Simulation summary

When CaC₂N₂S₂ (space group C2/c) is calculated with r2SCAN, the isotropic shear modulus μ (Hill approximation) is 19.23 GPa, the polycrystalline Young's modulus (Hill) is 48.30 GPa, the isotropic Poisson ratio (VRH) is 0.256, the vL (polycrystal) is 5.231 km/s, the polycrystalline transverse sound velocity is 2.997 km/s and the Debye temperature ΘD from the average sound velocity is 383.2 K.
We ran PET-OMat-S (machine-learned potential) on Cd₂HgZn₃Se₆ (space group P3m1) and found that its isotropic shear modulus μ (Hill approximation) is 18.82 GPa, its polycrystalline Young's modulus (Hill) is 49.92 GPa, its elastic stiffness coefficient c11 is 71.05 GPa, its elastic stiffness coefficient c12 is 36.08 GPa, its elastic stiffness coefficient c13 is 31.46 GPa and its elastic stiffness coefficient c33 is 91.71 GPa.
When HfRhCoGa (space group F4̄3m) is calculated with MACE-MPA-0 (machine-learned potential), the isotropic shear modulus μ (Hill approximation) is 58.11 GPa, the polycrystalline Young's modulus (Hill) is 158.8 GPa, the elastic stiffness coefficient c11 is 237.8 GPa, the elastic stiffness coefficient c12 is 178.5 GPa, the elastic stiffness coefficient c44 is 90.98 GPa and the isotropic Poisson ratio (VRH) is 0.366.
We ran PET-OMat-S (machine-learned potential) on LaCoIrGe₂ (space group I4̄m2) and found that its isotropic shear modulus μ (Hill approximation) is 64.43 GPa, its polycrystalline Young's modulus (Hill) is 162.7 GPa, its elastic stiffness coefficient c11 is 201.7 GPa, its elastic stiffness coefficient c12 is 75.93 GPa, its elastic stiffness coefficient c13 is 82.45 GPa and its elastic stiffness coefficient c33 is 151.9 GPa.
When Ba₃SrS₂H₄ (space group Cm) is calculated with PET-MAD-S 1.6 (machine-learned potential), the isotropic shear modulus μ (Hill approximation) is 27.73 GPa, the polycrystalline Young's modulus (Hill) is 67.27 GPa, the highest Gamma-point phonon wavenumber of the calculated cell is 879.6 cm⁻¹, the Ba₂SH₂–Sr₂SH₂ mixing energy (P3̄m1 endmembers as reference) is 10.35 meV atom⁻¹, the isotropic Poisson ratio (VRH) is 0.213 and the vL (polycrystal) is 4.438 km/s.
We ran SevenNet-l3i5 (machine-learned potential) on Fe₅Co₃B₈ (space group Pmm2) and found that its isotropic shear modulus μ (Hill approximation) is 99.22 GPa, its polycrystalline Young's modulus (Hill) is 265.4 GPa and its isotropic Poisson ratio (VRH) is 0.337.
We ran SevenNet-l3i5 (machine-learned potential) on Ta5W4Zn (space group P4/mmm) and found that its isotropic shear modulus μ (Hill approximation) is 58.13 GPa, its polycrystalline Young's modulus (Hill) is 161.0 GPa, its elastic stiffness coefficient c11 is 290.4 GPa, its elastic stiffness coefficient c12 is 213.3 GPa, its elastic stiffness coefficient c13 is 204.5 GPa and its elastic stiffness coefficient c33 is 270.9 GPa.
We ran PET-MAD-S 1.6 (machine-learned potential) on MoW₂Pt₁₂ (space group I4/m) and found that its isotropic shear modulus μ (Hill approximation) is 109.4 GPa, its polycrystalline Young's modulus (Hill) is 287.0 GPa, its elastic stiffness coefficient c11 is 380.0 GPa, its elastic stiffness coefficient c12 is 177.4 GPa, its elastic stiffness coefficient c13 is 201.7 GPa and its elastic stiffness coefficient c33 is 360.9 GPa.
We ran MACE-MPA-0 (machine-learned potential) on BaBi₂ (space group I4₁/amd) and found that its isotropic shear modulus μ (Hill approximation) is 4.91 GPa, its polycrystalline Young's modulus (Hill) is 14.05 GPa, its elastic stiffness coefficient c11 is 42.67 GPa, its elastic stiffness coefficient c12 is 26.74 GPa, its elastic stiffness coefficient c13 is 31.83 GPa and its elastic stiffness coefficient c33 is 37.04 GPa.
When SrCa5O6 (space group C2/m) is calculated with SevenNet-l3i5+D3(BJ) (machine-learned potential), the isotropic shear modulus μ (Hill approximation) is 68.42 GPa, the polycrystalline Young's modulus (Hill) is 168.6 GPa, the isotropic Poisson ratio (VRH) is 0.232, the vL (polycrystal) is 7.270 km/s, the polycrystalline transverse sound velocity is 4.296 km/s and the Debye temperature ΘD from the average sound velocity is 583.3 K.
We ran PET-MAD-S 1.6 (machine-learned potential) on Nb10AgAu (space group C2/m) and found that its isotropic shear modulus μ (Hill approximation) is 41.87 GPa, its polycrystalline Young's modulus (Hill) is 114.6 GPa, its highest Gamma-point phonon wavenumber of the calculated cell is 208.2 cm⁻¹, its Nb₅Ag–Nb₅Au mixing energy (Cmmm endmembers as reference) is -2.748 meV atom⁻¹, its isotropic Poisson ratio (VRH) is 0.369 and its vL (polycrystal) is 4.602 km/s.
When ZnSnBiSb (space group Cc) is calculated with PET-OMAD-S (machine-learned potential), the isotropic shear modulus μ (Hill approximation) is 17.07 GPa, the polycrystalline Young's modulus (Hill) is 45.04 GPa, the highest Gamma-point phonon wavenumber of the calculated cell is 204.6 cm⁻¹, the isotropic Poisson ratio (VRH) is 0.319, the vL (polycrystal) is 3.117 km/s and the polycrystalline transverse sound velocity is 1.607 km/s.
When La₂RhAl₄Ge₂ (space group I4/mmm) is calculated with PET-OMAD-S (machine-learned potential), the isotropic shear modulus μ (Hill approximation) is 35.19 GPa, the polycrystalline Young's modulus (Hill) is 92.31 GPa, the elastic stiffness coefficient c11 is 145.8 GPa, the elastic stiffness coefficient c12 is 54.72 GPa, the elastic stiffness coefficient c13 is 47.16 GPa and the elastic stiffness coefficient c33 is 145.8 GPa.
When Ag2Te2S (space group C2/m) is calculated with PET-OMAD-S (machine-learned potential), the isotropic shear modulus μ (Hill approximation) is 9.25 GPa, the polycrystalline Young's modulus (Hill) is 26.16 GPa, the isotropic Poisson ratio (VRH) is 0.414, the vL (polycrystal) is 3.149 km/s, the polycrystalline transverse sound velocity is 1.203 km/s and the Debye temperature ΘD from the average sound velocity is 136.9 K.
We ran SevenNet-l3i5 (machine-learned potential) on Fe₃Co₂Ni₃ (space group P4mm) and found that its isotropic shear modulus μ (Hill approximation) is 99.23 GPa, its polycrystalline Young's modulus (Hill) is 252.3 GPa, its elastic stiffness coefficient c11 is 321.4 GPa, its elastic stiffness coefficient c12 is 23.79 GPa, its elastic stiffness coefficient c13 is 189.6 GPa and its elastic stiffness coefficient c33 is 330.4 GPa.
When ScZr₅Rh₆ (space group Cmmm) is calculated with MACE-MPA-0 (machine-learned potential), the isotropic shear modulus μ (Hill approximation) is 32.67 GPa, the polycrystalline Young's modulus (Hill) is 91.48 GPa, the isotropic Poisson ratio (VRH) is 0.400, the vL (polycrystal) is 4.757 km/s, the polycrystalline transverse sound velocity is 1.940 km/s and the Debye temperature ΘD from the average sound velocity is 250.3 K.
We ran PET-OMAD-S (machine-learned potential) on SrCaAuZn (space group Amm2) and found that its isotropic shear modulus μ (Hill approximation) is 14.75 GPa, its polycrystalline Young's modulus (Hill) is 38.89 GPa, its isotropic Poisson ratio (VRH) is 0.318, its vL (polycrystal) is 3.043 km/s, its polycrystalline transverse sound velocity is 1.571 km/s and its Debye temperature ΘD from the average sound velocity is 174.3 K.
We ran PET-OMat-S (machine-learned potential) on ScSbSe (space group P4/nmm) and found that its isotropic shear modulus μ (Hill approximation) is 33.18 GPa, its polycrystalline Young's modulus (Hill) is 82.23 GPa, its elastic stiffness coefficient c11 is 118.1 GPa, its elastic stiffness coefficient c12 is 45.32 GPa, its elastic stiffness coefficient c13 is 13.76 GPa and its elastic stiffness coefficient c33 is 99.29 GPa.
We ran MACE-MPA-0 (machine-learned potential) on Ca₃ZnAl₃Ge₂ (space group P6̄2m) and found that its isotropic shear modulus μ (Hill approximation) is 32.18 GPa, its polycrystalline Young's modulus (Hill) is 80.06 GPa, its elastic stiffness coefficient c11 is 85.15 GPa, its elastic stiffness coefficient c12 is 35.38 GPa, its elastic stiffness coefficient c13 is 31.51 GPa and its elastic stiffness coefficient c33 is 102.7 GPa.
When Mg₂ScZn (space group P4mm) is calculated with MACE-MPA-0 (machine-learned potential), the isotropic shear modulus μ (Hill approximation) is 25.57 GPa, the polycrystalline Young's modulus (Hill) is 64.66 GPa, the elastic stiffness coefficient c11 is 75.29 GPa, the elastic stiffness coefficient c12 is 21.51 GPa, the elastic stiffness coefficient c13 is 40.77 GPa and the elastic stiffness coefficient c33 is 55.33 GPa.
We ran PET-OMat-S (machine-learned potential) on TiIrP (space group P6̄2m) and found that its isotropic shear modulus μ (Hill approximation) is 82.34 GPa, its polycrystalline Young's modulus (Hill) is 219.1 GPa, its elastic stiffness coefficient c11 is 382.6 GPa, its elastic stiffness coefficient c12 is 163.0 GPa, its elastic stiffness coefficient c13 is 141.3 GPa and its elastic stiffness coefficient c33 is 297.5 GPa.
We ran PBEsol+D3(BJ) on Al₂SbP (space group P4̄m2) and found that its isotropic shear modulus μ (Hill approximation) is 35.76 GPa, its polycrystalline Young's modulus (Hill) is 92.00 GPa, its isotropic Poisson ratio (VRH) is 0.286, its vL (polycrystal) is 5.757 km/s, its polycrystalline transverse sound velocity is 3.150 km/s and its Debye temperature ΘD from the average sound velocity is 363.5 K.
We ran PET-OMat-S (machine-learned potential) on Fe₂Ni₁₀AsP (space group I4/mmm) and found that its isotropic shear modulus μ (Hill approximation) is 71.05 GPa, its polycrystalline Young's modulus (Hill) is 188.6 GPa, its highest Gamma-point phonon wavenumber of the calculated cell is 381.5 cm⁻¹, its FeNi₅P–FeNi₅As mixing energy (P4/mmm endmembers as reference) is 9.486 meV atom⁻¹, its isotropic Poisson ratio (VRH) is 0.327 and its vL (polycrystal) is 5.843 km/s.
When CaAlSi (space group I4₁md) is calculated with SevenNet-0 (machine-learned potential), the isotropic shear modulus μ (Hill approximation) is 18.68 GPa, the polycrystalline Young's modulus (Hill) is 50.04 GPa, the elastic stiffness coefficient c11 is 72.27 GPa, the elastic stiffness coefficient c12 is 31.50 GPa, the elastic stiffness coefficient c13 is 42.45 GPa and the elastic stiffness coefficient c33 is 101.4 GPa.
When Co₂AlSi (space group P4/mmm) is calculated with PET-OMat-S (machine-learned potential), the isotropic shear modulus μ (Hill approximation) is 78.31 GPa, the polycrystalline Young's modulus (Hill) is 206.6 GPa, the elastic stiffness coefficient c11 is 310.4 GPa, the elastic stiffness coefficient c12 is 99.19 GPa, the elastic stiffness coefficient c13 is 171.7 GPa and the elastic stiffness coefficient c33 is 211.2 GPa.
We ran Stillinger-Weber (force field) on Cd₈SeS₃Te₄ (space group Pm) and found that its isotropic shear modulus μ (Hill approximation) is 25.50 GPa, its polycrystalline Young's modulus (Hill) is 65.06 GPa, its highest Gamma-point phonon wavenumber of the calculated cell is 347.2 cm⁻¹, its Cd₂SeTe–Cd₂STe mixing energy (R3m endmembers as reference) is 0.827 meV atom⁻¹, its isotropic Poisson ratio (VRH) is 0.276 and its vL (polycrystal) is 3.846 km/s.
We ran SevenNet-0 (machine-learned potential) on Ti₉In₂GaN₃ (space group P3̄m1) and found that its isotropic shear modulus μ (Hill approximation) is 59.36 GPa, its polycrystalline Young's modulus (Hill) is 157.6 GPa, its highest Gamma-point phonon wavenumber of the calculated cell is 431.5 cm⁻¹, its Ti₃InN–Ti₃GaN mixing energy (Pm3̄m endmembers as reference) is 4.681 meV atom⁻¹, its isotropic Poisson ratio (VRH) is 0.327 and its vL (polycrystal) is 6.266 km/s.
When Li₂TlI₃ (space group P4̄m2) is calculated with HSE06, the isotropic shear modulus μ (Hill approximation) is 5.04 GPa, the polycrystalline Young's modulus (Hill) is 13.67 GPa, the elastic stiffness coefficient c11 is 28.37 GPa, the elastic stiffness coefficient c12 is 6.91 GPa, the elastic stiffness coefficient c13 is 11.53 GPa and the elastic stiffness coefficient c33 is 26.37 GPa.
When Zr6MoWN12 (space group Cm) is calculated with PET-OMat-S (machine-learned potential), the isotropic shear modulus μ (Hill approximation) is 76.50 GPa, the polycrystalline Young's modulus (Hill) is 199.5 GPa, the highest Gamma-point phonon wavenumber of the calculated cell is 904.9 cm⁻¹, the Zr₃WN₆–Zr₃MoN₆ mixing energy (Cmc21 endmembers as reference) is 0.105 meV atom⁻¹, the isotropic Poisson ratio (VRH) is 0.304 and the vL (polycrystal) is 6.436 km/s.
When TeP₂O₆Cl₂ (space group P3̄) is calculated with SevenNet-0+D3(BJ) (machine-learned potential), the isotropic shear modulus μ (Hill approximation) is 7.53 GPa, the polycrystalline Young's modulus (Hill) is 17.53 GPa, the elastic stiffness coefficient c11 is 23.37 GPa, the elastic stiffness coefficient c12 is 0.95 GPa, the elastic stiffness coefficient c13 is 4.74 GPa and the elastic stiffness coefficient c33 is 12.55 GPa.
We ran MACE-MPA-0 (machine-learned potential) on Ti₃VB₄ (space group Cm) and found that its isotropic shear modulus μ (Hill approximation) is 178.6 GPa, its polycrystalline Young's modulus (Hill) is 421.9 GPa, its highest Gamma-point phonon wavenumber of the calculated cell is 685.0 cm⁻¹, its VB–TiB mixing energy (Cmcm endmembers as reference) is -3.194 meV atom⁻¹, its isotropic Poisson ratio (VRH) is 0.181 and its vL (polycrystal) is 9.712 km/s.
When Ni3ZnAl2 (space group P4/mmm) is calculated with MACE-MPA-0 (machine-learned potential), the isotropic shear modulus μ (Hill approximation) is 56.71 GPa, the polycrystalline Young's modulus (Hill) is 151.7 GPa, the elastic stiffness coefficient c11 is 183.7 GPa, the elastic stiffness coefficient c12 is 141.8 GPa, the elastic stiffness coefficient c13 is 142.3 GPa and the elastic stiffness coefficient c33 is 179.3 GPa.